Calculated properties

According to r²SCAN+U, monoclinic CoK3F6 (C2/c) has a formation energy of -2.76 eV/atom. At the PBE level, HfWC2 (R-3m) shows a formation energy of -0.42 eV/atom. According to r²SCAN, trigonal Zn2EuSb2 (P-3m1) has a formation energy of -0.60 eV/atom. According to r²SCAN+rVV10, orthorhombic Tl4CsI5 (Cmcm) has a formation energy of -0.92 eV/atom. At the r²SCAN level, tetragonal ReV4As4 (I4/m) shows a formation energy of -0.54 eV/atom. According to r²SCAN, rhombohedral AlLa3 (R-3m) has a formation energy of -0.23 eV/atom. According to r²SCANh, NaLiGeF6 (P-31c) has a formation energy of -2.98 eV/atom. At the r²SCAN level, ThNiAl2Si (I4mm) shows a formation energy of -0.71 eV/atom.